Calculated properties

ordered Cd0.25Zn0.75Se (P-43m, #215)
functional: G0W0 from r²SCAN (with r²SCAN's spin-orbit coupling added)
calculated minimum direct band gap (G0W0+SOC): 2.25 eV
calculated energy of the minimum direct gap above E_g in G₀W₀ with SO coupling: 0.00 eV

magnesite (magnesium carbonate)
functional: G0W0 from r²SCAN
calculated minimum direct band gap (G0W0+SOC): 9.59 eV
calculated energy of the minimum direct gap above E_g in G₀W₀ with SO coupling: 0.43 eV

FeSbS (P21/c)
functional: G0W0 from r²SCAN (with r²SCAN's spin-orbit coupling added)
calculated minimum direct band gap (G0W0+SOC): 0.99 eV
calculated energy of the minimum direct gap above E_g in G₀W₀ with SO coupling: 0.07 eV

CsAuTe (Pmma)
functional: G0W0 from r²SCAN (with r²SCAN's spin-orbit coupling added)
calculated minimum direct band gap (G0W0+SOC): 2.27 eV
calculated energy of the minimum direct gap above E_g in G₀W₀ with SO coupling: 0.00 eV

BiGa2Se4 (P4/nnc, #126)
functional: G0W0 from r²SCAN (with r²SCAN's spin-orbit coupling added)
calculated minimum direct band gap (G0W0+SOC): 2.54 eV
calculated energy of the minimum direct gap above E_g in G₀W₀ with SO coupling: 0.14 eV

ordered LiBa0.5Sr0.5H3 (Fm-3m, #225)
functional: G0W0 from r²SCAN (with r²SCAN's spin-orbit coupling added)
calculated minimum direct band gap (G0W0+SOC): 4.10 eV
calculated energy of the minimum direct gap above E_g in G₀W₀ with SO coupling: 0.00 eV

Cs2O2Pb (P-1, #2)
functional: G0W0 from r²SCAN (with r²SCAN's spin-orbit coupling added)
calculated minimum direct band gap (G0W0+SOC): 3.37 eV
calculated energy of the minimum direct gap above E_g in G₀W₀ with SO coupling: 0.00 eV

Ga4AlSb5 (R3m)
functional: G0W0 from r²SCAN (with r²SCAN's spin-orbit coupling added)
calculated minimum direct band gap (G0W0+SOC): 0.70 eV
calculated energy of the minimum direct gap above E_g in G₀W₀ with SO coupling: 0.00 eV

S2TeZn3 (Cc, #9)
functional: G0W0 from r²SCAN (with r²SCAN's spin-orbit coupling added)
calculated minimum direct band gap (G0W0+SOC): 2.80 eV
calculated energy of the minimum direct gap above E_g in G₀W₀ with SO coupling: 0.00 eV

Ca9O2Sn3 (P-3m1, #164)
functional: G0W0 from r²SCAN (with r²SCAN's spin-orbit coupling added)
calculated minimum direct band gap (G0W0+SOC): 0.78 eV
calculated energy of the minimum direct gap above E_g in G₀W₀ with SO coupling: 0.07 eV

CdCsLaS3 (Cmcm, #63)
functional: G0W0 from r²SCAN (with r²SCAN's spin-orbit coupling added)
calculated minimum direct band gap (G0W0+SOC): 4.06 eV
calculated energy of the minimum direct gap above E_g in G₀W₀ with SO coupling: 0.00 eV

Bi12O20Ti (I23, #197)
functional: G0W0 from r²SCAN (with r²SCAN's spin-orbit coupling added)
calculated minimum direct band gap (G0W0+SOC): 3.74 eV
calculated energy of the minimum direct gap above E_g in G₀W₀ with SO coupling: 0.32 eV

Au3CsK2Sb2 (R-3m, #166)
functional: G0W0 from r²SCAN (with r²SCAN's spin-orbit coupling added)
calculated minimum direct band gap (G0W0+SOC): 1.52 eV
calculated energy of the minimum direct gap above E_g in G₀W₀ with SO coupling: 0.00 eV

GaSnS3 (P-31m)
functional: G0W0 from r²SCAN (with r²SCAN's spin-orbit coupling added)
calculated minimum direct band gap (G0W0+SOC): 1.63 eV
calculated energy of the minimum direct gap above E_g in G₀W₀ with SO coupling: 0.77 eV

La2PbTe4 (I-42d, #122)
functional: G0W0 from r²SCAN (with r²SCAN's spin-orbit coupling added)
calculated minimum direct band gap (G0W0+SOC): 1.51 eV
calculated energy of the minimum direct gap above E_g in G₀W₀ with SO coupling: 0.00 eV

O9Se2Sr3 (P63/mmc, #194)
functional: G0W0 from r²SCAN (with r²SCAN's spin-orbit coupling added)
calculated minimum direct band gap (G0W0+SOC): 4.87 eV
calculated energy of the minimum direct gap above E_g in G₀W₀ with SO coupling: 0.00 eV